First-principles data

CaNi2Si2 (I4/mmm, #139); r²SCAN; magnetic moment: 0.00 μB/atom
Mg2Nb3W5 (P4/nmm, #129); r²SCAN; magnetic moment: 0.00 μB/atom
layered hexagonal MgMoN2; r²SCAN; magnetic moment: 0.00 μB/atom
H12O12ScY3 (Pm, #6); r2SCAN+rVV10; magnetic moment: 0.00 μB/atom
Ag2CaO5Y2 (P21/m, #11); r²SCAN; magnetic moment: 0.00 μB/atom
Cr7N (P-1); r²SCAN; magnetic moment: 0.00 μB/atom
InNi2Rh (F-43m, #216); r²SCAN; magnetic moment: 0.28 μB/atom
Cu2HfO4 (P21/c); r²SCAN; magnetic moment: 0.00 μB/atom